First-principles data

| Formula | Space group | Case | Method | Remark | Result |
|---|---|---|---|---|---|
| the gas-phase reaction HfCl3I → HfCl3 + I | - | - | ωB97M(2)//PBE0-D3(BJ) | not checked against measurements | bond dissociation enthalpy at 298 K 355.6 kJ mol⁻¹ |
| InF3(01-12) | - | ligand transfer F* + Hhfac → hfac* + HF, which hands hfac to a top In atom (originally bonded to 6 F), 1.17 nm² cell | ωB97M-V//r2SCAN+rVV10 | r2SCAN+rVV10 missed its lab check on barriers; the product has a lower form | overall activation barrier including product desorption (maximum energy increase from any state to a subsequent one) 1.26 eV |
| clean (0001) facet of Ru | - | reaction Mo(NtBu)2(NMe2)2 → C12H29MoN4* + H* (by C-H scission; Mo(NtBu)2(NMe2)2 = bis(tert-butylimido)bis(dimethylamido)molybdenum), in-plane cell area 1.57 nm² | optB88-vdW//r2SCAN+rVV10 | r2SCAN+rVV10 missed its lab check on barriers | activation energy Ea referenced to the adsorbed state 0.48 eV; TS energy relative to separated reactants -2.87 eV |
| gaseous TiCl(NMe2) | - | name: chloro(dimethylamido)titanium | PBE0-D3(BJ)//ωB97X-D3(BJ) | not checked against measurements; a ground state's spin is unsure | adiabatic electron affinity Eea 0.57 eV; vertical detachment energy of the anion 0.64 eV |
| interstitial W in amorphous W₅₀Si₂₀N₃₀ | - | geometry-optimized from the largest cavities, site average | RPBE on r2SCAN geometries | the same calculation in r2SCAN missed its lab check; a learned potential made the glass; the glass settled further at some sites; other atoms move most in some hops; single hops understate the barrier to diffusion | activation energy of the lowest-barrier elementary jump 1.63 eV; E_sol at the saddle point of the easiest hop, referenced to bulk W 2.24 eV |
| the gas-phase dissociation Li(allyl) → Li + allyl | - | - | CCSD(T)//ωB97X-D3(BJ) | not checked against measurements | D_0 2.16 eV |
| decomposition of adsorbed Al(N(CH₃)₂)3Cl to adsorbed Al(N(CH₃)₂)2Cl and adsorbed N(CH₃)₂ on Al₃Ta(110) with Al termination | - | - | r2SCAN+rVV10//rev-vdW-DF2 | this method puts whole depositions too far uphill | reaction energy for separately adsorbed reactants and products -1.05 eV |
| clean (0001) facet of Co | - | bis(cyclopentadienyl)cobalt adsorbed on a full inhibitor layer of (dimethylamino)trimethylsilane (bound by SiMe3(NMe2) → SiC5H14N* + ½ H2; 2.0 per nm²), less one molecule per cell,, in-plane cell area 1.47 nm² | r2SCAN+rVV10 | not checked against measurements | adsorption energy for molecular (undissociated) adsorption, negative if favourable -1.14 eV |
| regular Si-N bond near the interface of Si3N4 on Si(001) | - | 0.5 Å into the Si from interface 1, total charge 0, reaction: Si-N + H2 → Si-H + H-N | HISS + transition-state theory with a kT/h prefactor | one path at one site in one model; not checked against measurements | log10(kf/s⁻¹) with zero-point energy correction at 125 °C -7.0; log10(kf/s⁻¹) with zero-point energy correction at 400 °C 1.4; log10 of the backward rate constant in s⁻¹, including ZPE correction, at 125 °C -8.6; log10 of the backward rate constant in s⁻¹, including ZPE correction, at 400 °C 0.4 |
| the third transition state in the aqueous cleavage of the Si-O bond of Si(OH)3-OH by HF with H3PO4 | - | 3 further explicit waters, etchant at 1 mol/L, its parts already together, associative path; at this point: Si-O breaks | B3LYP-D4/C-PCM | - | Si–O(leaving group) distance 2.281 Å; absolute value of the imaginary frequency 157 cm-1 |
| niobium monocarbide (NbC) | Fm3̄m | Mo substituting for Nb | RPBE on r2SCAN geometries | not checked against measurements; the ideal crystal is unstable in this method | Mo impurity formation energy, referenced to bulk Mo and bulk Nb 1.46 eV |
| Si(100)-(2×1), with one Cl on each dimer atom | - | etch step (*Si)2SiCl2 + H2O(g) → (*Si)SiCl2(OH) + *SiH (H2O breaking the Si-Si back bond; once the site has reacted with 1 Cl2), 1.18 nm² cell | HSE06-D3(BJ)//r2SCAN+rVV10 | includes the strain of a crowded layer; its k-points omit Γ, so the gap may be too wide | calculated band gap of the thin slab before the reaction step, including surface states 2.06 eV; slab HOMO energy vs. vacuum before the reaction step -6.50 eV; vacuum-aligned LUMO level of the starting slab -4.43 eV; calculated Eg of the thin slab at the TS, surface states included 1.50 eV; calculated HOMO–LUMO gap of the thin slab with the reaction products adsorbed, including surface states 2.11 eV |
| bixbyite indium(III) oxide | Ia3̄ | Ca substituting for In, charge 0, spin 1/2, on the In site with 6 O at a mean 2.18 Å, about C1 symmetry, nucleus: Ca with 6 O at 2.27 to 2.42 Å, part of the defect, 2.42 Å from the atom with the most spin | PBEsol on HSE06 geometries | a lower, rearranged state exists | eQV_zz/h for ⁴³Ca -3.82 MHz; net spin within the atom's Voronoi cell -0.002 electrons |
| cyclo[CH(SiCl₂)CHCHCHCH]* -> (Cp)* + SiCl₂* on Ni/Si-terminated NiSi(111) | - | - | r2SCAN+rVV10//rev-vdW-DF2 | not checked against measurements | reaction energy for separately adsorbed reactants and products -0.24 eV |
| clean (110) facet of W | - | reaction [C5H7O2]* + Mo(NMe2)4 → NMe2* + [C5H7O2]Mo(NMe2)3* (Mo(NMe2)4 = tetrakis(dimethylamido)molybdenum) at a full inhibitor layer of acetylacetone (enol) (bound by Hacac → C5H7O2* + ½ H2; 2.7 per nm²), less one molecule per cell,, in-plane cell area 1.48 nm² | r2SCAN+rVV10 | not checked against measurements | ΔEr for forming the adsorbed products from the non-interacting reactants -0.51 eV |
| ferroelectric orthorhombic hafnia | - | As substituting for O, Wyckoff 4a site, coordinated by 3 Hf and 1 O, mean neighbour distance 2.21 Å | DD-RSH-CAM | a further charge may be stable; this method missed its lab check | maximum stable charge state 5 e; lowest stable charge state -1 e |
| clean (111) facet of Ir | - | (dimethylamino)trimethylsilane adsorbed, in-plane cell area 1.02 nm² | r2SCAN+rVV10 | - | μ_cell(after adsorption) − μ_cell(before adsorption), positive for the positive end outward 0.91 e Å; Φ(with adsorbate) − Φ(without adsorbate) -1.63 eV; ΔE_ZPE of adsorption 0.01 eV; entropy change on adsorption (harmonic approximation, 250 °C, 1 bar) -205 J/(mol K) |
| Σ9 (221)[1-10] symmetric tilt grain boundary in bcc Ta | - | - | DFT (PBEsol) | the same calculation in r2SCAN missed its lab check; may depend on the cell's size | σGB (grain boundary energy) 1.382 J/m^2 |
| one Ru atom on substrate-free monolayer 1H-MoSe₂ with a Mo-centred vacancy complex that includes all six Se neighbours, three from each face | - | transition state for permeation through the layer | r2SCAN+rVV10 | - | distance from the sheet's mid-plane 0.00 Å; q_Bader(Ru) -0.03 e; m_Hirshfeld(Ru) 1.91 Bohr magnetons; total magnetic moment 0 Bohr magnetons; distance of closest approach between Ru and Mo atoms 2.51 Å; distance of closest approach between Ru and Se atoms 2.78 Å |
| Si2Cl6 adsorbed on Si-terminated TaSi2(10-12) | - | - | detailed balance with unit sticking on optB88-vdW//rev-vdW-DF2 | the same calculation in rev-vdW-DF2 missed its lab check on binding energies | desorption rate constant at 200 °C, log10(k/s⁻¹) 10.6; desorption rate constant at 300 °C, log10(k/s⁻¹) 11.6; desorption rate constant at 400 °C, log10(k/s⁻¹) 12.3 |
| H elimination from cyclo[CH(SiH₂)CHCHCHCH]* to give cyclo[CH(SiH)CHCHCHCH]* + H* on the Si-terminated (011) face of IrSi (b < a < c) | - | - | harmonic transition-state theory on RPBE//rev-vdW-DF2 | - | log10 of the forward rate constant in s⁻¹ at 200 °C 12.4; log10 of the forward rate constant in s⁻¹ at 300 °C 12.6; log10 of the forward rate constant in s⁻¹ at 400 °C 12.8; log10 of the reverse rate coefficient in s⁻¹ per surface site at 300 °C, for unit coverages of the reacting species 11.8 |
| wurtzite AlN with In on 33.3% of the cation sites | - | (0001) film at -3% biaxial strain, one quasi-random Al32In16N48 cell | r2SCAN+rVV10 | the same calculation in HSE06 missed its lab check | calculated VBM–CBM gap (counting any defect levels) 2.4 eV |
| amorphous InGaZnO4 (cooled at 270 K/ps) | - | O atom (bonded to 3 In and 1 Ga; 3.34 Å from the defect) at an O vacancy holding one H (charge +1; as H on metal; the missing O was bonded to 2 In and 1 Ga; nearest metals Ga at 1.9 Å, In at 2.3 Å, In at 2.6 Å, Zn at 2.8 Å and In at 3.1 Å) | HSE06 on r2SCAN geometries | such values missed their lab check; a learned potential made the glass | ¹⁷O QCC (C_Q) 1.98 MHz |
| cobalt disilicide (CoSi₂) | Fm3̄m | Al diffusing by the vacancy mechanism, occupying the Si lattice site, associated with a missing Si atom | RPBE on r2SCAN geometries | the same calculation in r2SCAN missed its lab check; a structure wasn't relaxed in its final electronic state; a saddle isn't fully relaxed; an upper bound | diffusion activation energy at constant vacancy concentration 1.55 eV |
| alpha-aluminum oxide | - | F substituting for O, in the q = +1 charge state | r2SCAN meta-GGA | - | on-site force constant of F along the softest direction 6.8 eV/Å²; on-site force constant of F along the intermediate principal axis 9.3 eV/Å²; largest eigenvalue of the on-site force-constant matrix of F 12.3 eV/Å² |
| β-Si3N4(0001) with 6.0 NH2 and 6.0 NH per nm² | - | Br atom (in Br3Hf; bonded to Hf; accepting an H bond from N; one of 3 alike) of the adsorbed product of the step N-H* + HfBr4 → N-HfBr3* + HBr, coverage 0.67 per nm² | r2SCAN ΔSCF on r2SCAN+rVV10 geometries | not checked against measurements; the product may have lower forms | ΔBE(Br 3d5/2) vs. Br bonded to Hf in HfBr₄(g) -4.13 eV; initial-state component of the Br 3d5/2 binding energy shift with respect to Br bound to Hf in gaseous HfBr₄ -3.14 eV; final-state contribution to the Br 3d5/2 core-level shift relative to Br bonded to Hf in gas-phase HfBr₄ -0.99 eV |
| otherwise H-covered Si(001)-2×1, with its top three layers of Ge | - | reaction Cl* + H* → HCl(g) (recombinative desorption) at neighbouring atoms of two dimers in one row (Ge-Cl and Ge-H), in-plane supercell area 2.36 nm² | rev-vdW-DF2//r2SCAN+rVV10 | r2SCAN+rVV10 missed its lab check on barriers; the saddle may be that of another motion | E_act 1.72 eV; energy barrier of the reverse surface reaction, from adsorbed products 0.12 eV; effective energy barrier including the desorption step (largest climb from any state to any later state) 1.93 eV |
| Si-H cleavage by OH⁻(aq) in SiH(SiH₃)₂-H (cluster model for Si) | - | microsolvated by 3 extra waters, 1 mol/L etchant, associative route, not the most favorable path found | ωB97M-V/C-PCM//B3LYP-D4 | this method missed its lab check | Δ‡G at 25 °C (greatest increase from the reactants or any preceding local minimum) 69.1 kJ mol⁻¹ |
| N dangling bond bonded to three Ga in the SiO₂/GaN(11̄00) interfacial region | - | 0.7 Å into the GaN from interface 2, total charge 0, reaction: N• + H2 → N-H + H | r2SCAN + harmonic transition-state theory | one path at one site in one model; only H's modes are counted; no tunnelling; not checked against measurements | kH/kD for the forward reaction at 125 °C 2.5; kH/kD for the forward reaction at 400 °C 2.1; reverse H/D kinetic isotope effect at 125 °C 2.0; reverse H/D kinetic isotope effect at 400 °C 1.7 |
| Si:Hf₀.₅Zr₀.₅O₂, monoclinic P21/c, with Si on 3.12% of cation sites and uncompensated V_O on 1.56% of O sites | - | fully relaxed Zr₁₆Hf₁₅SiO₆₃ supercell, one special quasi-random structure | r2SCAN meta-GGA | not checked against measurements | shortest pseudocubic lattice parameter 5.115 Å; length of the middle pseudocubic axis 5.177 Å; longest edge of the pseudocubic cell 5.323 Å |
| amorphous 1:1:4 indium-gallium-zinc oxide | - | In atom (bonded to 5 O; 3.93 Å from the defect) at interstitial H (charge -1; as H on metal; nearest metals Ga at 1.5 Å, Ga at 2.3 Å, Zn at 2.5 Å, Zn at 3.0 Å and Ga at 3.1 Å) | HSE06 on r2SCAN geometries | such values missed their lab check, which had only other elements; a learned potential made the glass; usually not the lowest form at this charge | ¹¹⁵In quadrupolar coupling constant C_Q 63 MHz |
| reaction GaHFCl(g) → GaHCl(g) + F(g) | - | - | CCSD(T)//ωB97X-D3(BJ) | not checked against measurements | D_0 5.53 eV |